DFT results

C$_{5}$H$_{3}$I$_{2}$N (space group Fmm2, No. 42), +1.5% uniaxial strain along [100] by DD-RSH-CAM → calculated E$_{gap}$ 5.46 eV
BaMoS4 (space group I41/a), +2.4% biaxial strain in the (001) plane, other dimensions held by HSE06 → calculated E$_{gap}$ 1.96 eV
CO$_{2}$ (space group P4$_{2}$/mnm, No. 136), at 4 GPa by r2SCAN+D3(BJ) → calculated E$_{gap}$ 7.21 eV
FeZn$_{6}$Ga$_{6}$ (space group C2/m, No. 12) by LDA → calculated E$_{gap}$ 0.00 eV